Simulation summary

## BaCaSb4 (Pm, #6)
r2SCAN+rVV10 results
density: 5.72 g/cm³
energy above competing phases: 20 meV/atom
cohesive energy: 3.41 eV/atom
states at Fermi level: 0.05 per eV per atom

## δ-Ni2Al3 (P-3m1)
DFT-r2SCAN results
density: 4.87 g/cm³
energy above competing phases: -25 meV/atom
cohesive energy: 4.66 eV/atom
states at Fermi level: 0.23 per eV per atom
measured: density 4.9 g/cm³

## alpha-B2O3
DFT-r2SCAN results
density: 2.52 g/cm³
energy above competing phases: -1284 meV/atom
cohesive energy: 6.72 eV/atom
measured: density 2.56 g/cm³ (B2O3-I (hexagonal)), cohesive energy 6.4718 eV per atom (hexagonal, 0 K)

## Sr4Sn3O10 (Pbca)
DFT-r2SCAN results
density: 6.08 g/cm³
energy above competing phases: 0 meV/atom
cohesive energy: 5.22 eV/atom

## Hf27N26 (Fm-3m, #225), spin polarization neglected
DFT-r2SCAN results
density: 13.76 g/cm³
cohesive energy: 7.44 eV/atom
states at Fermi level: 0.289 per eV per atom

## Ho2PtGa8 (P4/mmm, #123)
DFT-r2SCAN results
density: 8.86 g/cm³
energy above competing phases: 25 meV/atom
states at Fermi level: 0.33 per eV per atom

## CaAs2O6 (P-31m, #162)
optB86b-vdW results
density: 4.54 g/cm³
energy above competing phases: -91 meV/atom

## AuOCl (R-3, #148)
r2SCAN+rVV10 results
density: 7.24 g/cm³
energy above competing phases: -23 meV/atom
cohesive energy: 2.98 eV/atom

## Pb2ZrTiO6 (P4mm, #99)
DFT-r2SCAN results
density: 7.82 g/cm³
energy above competing phases: 21 meV/atom
cohesive energy: 5.93 eV/atom

## Bi5S8 (F-43m, #216)
r2SCAN+rVV10 results
density: 5.60 g/cm³
energy above competing phases: 138 meV/atom
cohesive energy: 3.17 eV/atom
states at Fermi level: 0.24 per eV per atom

## FeB-type YPt
DFT-r2SCAN results
density: 10.69 g/cm³
energy above competing phases: -95 meV/atom
cohesive energy: 6.25 eV/atom
states at Fermi level: 0.57 per eV per atom

## TlDySe2 (R-3m)
DFT-r2SCAN results
density: 7.51 g/cm³
energy above competing phases: -48 meV/atom
measured: density 7.44 g/cm³ (α-NaFeO2 type, X-ray)

## Mn2Co (Imma, #74)
DFT-r2SCAN results
density: 7.43 g/cm³
energy above competing phases: 120 meV/atom
cohesive energy: 3.83 eV/atom
states at Fermi level: 0.49 per eV per atom

## L21 ScCu2In
DFT-r2SCAN results
density: 7.40 g/cm³
energy above competing phases: 9 meV/atom
cohesive energy: 3.91 eV/atom
states at Fermi level: 0.36 per eV per atom

## Fe5Ga (Cmmm, #65)
DFT-r2SCAN results
density: 7.99 g/cm³
energy above competing phases: 23 meV/atom
cohesive energy: 4.42 eV/atom
states at Fermi level: 0.51 per eV per atom

## Y4Te2Se (R-3m, #166)
DFT-r2SCAN results
density: 5.64 g/cm³
energy above competing phases: 63 meV/atom
cohesive energy: 4.79 eV/atom
states at Fermi level: 0.63 per eV per atom

## Ac2InTe (Cmcm)
DFT-r2SCAN results
density: 7.74 g/cm³
energy above competing phases: 6 meV/atom
cohesive energy: 4.14 eV/atom
states at Fermi level: 0.34 per eV per atom

## Ge3Sb2O9 (P63/m, #176)
r2SCAN+rVV10 results
density: 4.88 g/cm³
energy above competing phases: 54 meV/atom
cohesive energy: 4.79 eV/atom

## WSi8As7S8 (P1)
r2SCAN+rVV10 results
density: 3.75 g/cm³
energy above competing phases: 241 meV/atom
cohesive energy: 4.08 eV/atom

## BaY2NiO5 (Immm, #71)
DFT-r2SCAN results
density: 6.15 g/cm³
energy above competing phases: 12 meV/atom
cohesive energy: 6.29 eV/atom

## Ti4NbC3N2 (R-3m, #166)
DFT-r2SCAN results
density: 5.72 g/cm³
energy above competing phases: 10 meV/atom
cohesive energy: 7.08 eV/atom
states at Fermi level: 0.29 per eV per atom

## Fe2Zn (Cmcm, #63)
DFT-r2SCAN results
density: 7.96 g/cm³
energy above competing phases: 51 meV/atom
cohesive energy: 3.56 eV/atom
states at Fermi level: 0.51 per eV per atom

## Cd4SiS6 (Cc)
r2SCAN+rVV10 results
density: 4.42 g/cm³
energy above competing phases: -18 meV/atom
cohesive energy: 3.40 eV/atom
measured: density 4.446 g/cm³ (monoclinic, calculated from lattice parameters)

## CsAlTe3 (P21/c, #14)
DFT-r2SCAN results
density: 4.33 g/cm³
energy above competing phases: 5 meV/atom
cohesive energy: 3.03 eV/atom

## Sr2CdIn3 (P3m1, #156)
r2SCAN+rVV10 results
density: 5.99 g/cm³
energy above competing phases: 28 meV/atom
cohesive energy: 2.74 eV/atom
states at Fermi level: 0.52 per eV per atom

## Ho3CBi (Pm-3m, #221)
r2SCAN+rVV10 results
density: 10.43 g/cm³
energy above competing phases: 7 meV/atom
states at Fermi level: 0.54 per eV per atom

## Sr2Sc2O5 (Pbam, #55)
DFT-r2SCAN results
density: 4.44 g/cm³
energy above competing phases: 50 meV/atom
cohesive energy: 6.32 eV/atom

## Rh2GaGe2 (P-3m1)
DFT-r2SCAN results
density: 8.88 g/cm³
energy above competing phases: 80 meV/atom
cohesive energy: 4.72 eV/atom
states at Fermi level: 0.24 per eV per atom

## Mg7RuBe8Si16P32 (P1)
HSEsol results
density: 2.54 g/cm³
energy above competing phases: 98 meV/atom

## KBaPS4 (Pnma, #62)
DFT-r2SCAN results
density: 2.80 g/cm³
energy above competing phases: -13 meV/atom
cohesive energy: 3.98 eV/atom

## ZnIn2GeN4 (Pc, #7)
DFT-r2SCAN results
density: 6.60 g/cm³
energy above competing phases: 16 meV/atom
cohesive energy: 3.86 eV/atom

## Ti3Si4 (Cmcm, #63)
DFT-PBEsol results
density: 4.21 g/cm³
energy above competing phases: 102 meV/atom
states at Fermi level: 0.50 per eV per atom